Simulation summary

According to rev-vdW-DF2, the reaction (CH3)2NNH2* → CH3N(CH2)NH2* + H* on Ru(0001) precovered with 1.9 chd per nm² (1.59 nm² cell, chd: 1,3-cyclohexadiene) (remark: this method missed its lab check on clean surfaces' barriers; the clean surface's cell may differ in width) has a transition-state destabilization relative to the clean surface, both energies referenced to the gas (positive = less stable) of 0.51 eV.